compound, space group, case, functional, result
LaIr2As2, P4/nmm, "Ir 4f core level, reference: iridium, in space group 225", r2SCAN meta-GGA, BE relative to EF 60.23 eV; core-level binding energy shift -0.57 eV; initial-state contribution to the core-level shift -0.74 eV; final-state part of the XPS binding energy shift 0.17 eV
Ni₂In₃, P3̄m1, "In 3d level, reference: indium, in space group 139", r2SCAN meta-GGA, BE relative to EF 443.79 eV; core-level binding energy shift -0.11 eV; initial-state contribution to the core-level shift -0.19 eV; final-state part of the XPS binding energy shift 0.09 eV
Ca₃Cu₈Sn₄, P6₃mc, "Ca 2p level, reference: calcium, in space group 225", r2SCAN meta-GGA, BE relative to EF 345.44 eV; core-level binding energy shift -0.76 eV; initial-state contribution to the core-level shift -1.09 eV; final-state part of the XPS binding energy shift 0.33 eV
orthorhombic chromium monoboride, -, "B 1s level, reference: ZrB2, in space group 191", r2SCAN meta-GGA, BE relative to EF 187.68 eV; core-level binding energy shift -0.22 eV; initial-state contribution to the core-level shift -0.10 eV; final-state part of the XPS binding energy shift -0.12 eV
YGe₃, Cmcm, "Ge 3d level, reference: germanium, in space group 227", r2SCAN meta-GGA, BE relative to EF 28.71 eV; core-level binding energy shift -0.65 eV; initial-state contribution to the core-level shift -0.34 eV; final-state part of the XPS binding energy shift -0.32 eV
ordered InSb₀.₇₅As₀.₂₅, P4̄3m, "As 3d level, reference: arsenic, in space group 166", r2SCAN meta-GGA, BE relative to EF 40.41 eV; core-level binding energy shift -1.29 eV; initial-state contribution to the core-level shift -1.18 eV; final-state part of the XPS binding energy shift -0.11 eV
Y2C3, I-43d, "Y 3d core level, reference: yttrium, in space group 194", r2SCAN meta-GGA, BE relative to EF 155.71 eV; core-level binding energy shift -0.09 eV; initial-state contribution to the core-level shift -0.53 eV; final-state part of the XPS binding energy shift 0.44 eV
YTi2Al20, Fd-3m, Al 2p3/2 core level, HSE06 hybrid DFT, BE relative to EF 72.80 eV
Ti₃AlC₄, Pm3̄m, "C 1s level, reference: graphite, in space group 194", r2SCAN meta-GGA, BE relative to EF 280.72 eV; core-level binding energy shift -3.68 eV; initial-state contribution to the core-level shift -2.14 eV; final-state part of the XPS binding energy shift -1.54 eV
delafossite palladium cobaltate, -, "O 1s level, reference: IrO2, in space group 136", r2SCAN meta-GGA, BE relative to EF 530.20 eV; core-level binding energy shift 0.20 eV; initial-state contribution to the core-level shift -0.09 eV; final-state part of the XPS binding energy shift 0.29 eV
Ru₇IrO₁₆, Immm, "Ir 4f level, reference: iridium, in space group 225", r2SCAN meta-GGA, BE relative to EF 61.44 eV; core-level binding energy shift 0.64 eV; initial-state contribution to the core-level shift 0.51 eV; final-state part of the XPS binding energy shift 0.13 eV
ZrSi2-type hafnium digermanide, -, "Ge 3d level, reference: germanium, in space group 227", r2SCAN meta-GGA, BE relative to EF 29.14 eV; core-level binding energy shift -0.22 eV; initial-state contribution to the core-level shift 0.10 eV; final-state part of the XPS binding energy shift -0.32 eV
LaAu₄Si₂, Cmmm, "Si 2p level, reference: silicon, in space group 227", r2SCAN meta-GGA, BE relative to EF 99.42 eV; core-level binding energy shift 0.63 eV; initial-state contribution to the core-level shift 1.11 eV; final-state part of the XPS binding energy shift -0.48 eV
Zr₅Al₃C, P6₃/mcm, "Al 2p level, reference: aluminium, in space group 225", r2SCAN meta-GGA, BE relative to EF 71.16 eV; core-level binding energy shift -1.54 eV; initial-state contribution to the core-level shift -1.57 eV; final-state part of the XPS binding energy shift 0.02 eV
LaFe₂Ga₈, Pbam, "Ga 2p level, reference: gallium, in space group 64", r2SCAN meta-GGA, BE relative to EF 1116.41 eV; core-level binding energy shift 0.01 eV; initial-state contribution to the core-level shift -0.07 eV; final-state part of the XPS binding energy shift 0.08 eV
NbAs, I41md, "As 3d core level, reference: arsenic, in space group 166", r2SCAN meta-GGA, BE relative to EF 40.54 eV; core-level binding energy shift -1.16 eV; initial-state contribution to the core-level shift -1.16 eV; final-state part of the XPS binding energy shift 0.00 eV
rhombohedral LaNiO₃, -, La 3d5/2 level, r2SCAN+U, BE relative to EF 829.61 eV
ordered HgTe₀.₂₅Se₀.₂₅S₀.₅, I4̄2m, "S 2p level, reference: 2H-TaS2, in space group 194", r2SCAN meta-GGA, BE relative to EF 161.03 eV; core-level binding energy shift 0.22 eV; initial-state contribution to the core-level shift 0.51 eV; final-state part of the XPS binding energy shift -0.29 eV
Ti₃WN₄, Pm3̄m, "Ti 2p level, reference: titanium, in space group 194", r2SCAN meta-GGA, BE relative to EF 454.70 eV; core-level binding energy shift 0.90 eV; initial-state contribution to the core-level shift 1.08 eV; final-state part of the XPS binding energy shift -0.18 eV
ScMgPdGa, F4̄3m, "Pd 3d level, reference: palladium, in space group 225", r2SCAN meta-GGA, BE relative to EF 336.36 eV; core-level binding energy shift 1.28 eV; initial-state contribution to the core-level shift 0.64 eV; final-state part of the XPS binding energy shift 0.65 eV
ZrS, P4/nmm, "S 2p core level, reference: 2H-TaS2, in space group 194", r2SCAN meta-GGA, BE relative to EF 162.94 eV; core-level binding energy shift 2.13 eV; initial-state contribution to the core-level shift 1.98 eV; final-state part of the XPS binding energy shift 0.15 eV
MnP-type nickel monosilicide, Pnma, "Si 2p level, reference: silicon, in space group 227", r2SCAN meta-GGA, BE relative to EF 99.33 eV; core-level binding energy shift 0.54 eV; initial-state contribution to the core-level shift 0.90 eV; final-state part of the XPS binding energy shift -0.36 eV
Mo₃S₄, R3̄, "S 2p level, reference: 2H-TaS2, in space group 194", r2SCAN meta-GGA, BE relative to EF 161.44 eV; core-level binding energy shift 0.63 eV; initial-state contribution to the core-level shift 0.76 eV; final-state part of the XPS binding energy shift -0.13 eV
Ti5Si4, Pnma, "Ti 2p core level, reference: titanium, in space group 194", r2SCAN meta-GGA, BE relative to EF 453.68 eV; core-level binding energy shift -0.12 eV; initial-state contribution to the core-level shift -0.22 eV; final-state part of the XPS binding energy shift 0.10 eV
La₃YIr₂, C2/m, "Ir 4f level, reference: iridium, in space group 225", r2SCAN meta-GGA, BE relative to EF 59.91 eV; core-level binding energy shift -0.89 eV; initial-state contribution to the core-level shift -1.29 eV; final-state part of the XPS binding energy shift 0.39 eV
gamma′-Cu₃Al, -, "Al 2p level, reference: aluminium, in space group 225", r2SCAN meta-GGA, BE relative to EF 72.53 eV; core-level binding energy shift -0.17 eV; initial-state contribution to the core-level shift -0.43 eV; final-state part of the XPS binding energy shift 0.25 eV
Ni2B, I4/mcm, "Ni 2p core level, reference: NiAl, in space group 221", r2SCAN meta-GGA, BE relative to EF 852.63 eV; core-level binding energy shift -0.17 eV; initial-state contribution to the core-level shift 0.08 eV; final-state part of the XPS binding energy shift -0.25 eV
Ti3SiN4, Pm-3m, "Ti 2p core level, reference: titanium, in space group 194", r2SCAN meta-GGA, BE relative to EF 454.67 eV; core-level binding energy shift 0.87 eV; initial-state contribution to the core-level shift 1.07 eV; final-state part of the XPS binding energy shift -0.20 eV
cubic antiperovskite Sr₃SnO, -, "O 1s level, reference: IrO2, in space group 136", r2SCAN meta-GGA, BE relative to EF 530.07 eV; core-level binding energy shift 0.07 eV; initial-state contribution to the core-level shift -0.69 eV; final-state part of the XPS binding energy shift 0.76 eV
chromium gallium carbide, P6₃/mmc, "Ga 2p level, reference: gallium, in space group 64", r2SCAN meta-GGA, BE relative to EF 1116.23 eV; core-level binding energy shift -0.17 eV; initial-state contribution to the core-level shift -0.27 eV; final-state part of the XPS binding energy shift 0.10 eV
LaY₃In₄, Pmma, "In 3d level, reference: indium, in space group 139", r2SCAN meta-GGA, BE relative to EF 443.50 eV; core-level binding energy shift -0.40 eV; initial-state contribution to the core-level shift -0.32 eV; final-state part of the XPS binding energy shift -0.08 eV
Zr₈C₃N₂, C2/m, "N 1s level, reference: TiN, in space group 225", r2SCAN meta-GGA, BE relative to EF 396.98 eV; core-level binding energy shift -0.19 eV; initial-state contribution to the core-level shift -0.19 eV; final-state part of the XPS binding energy shift 0.00 eV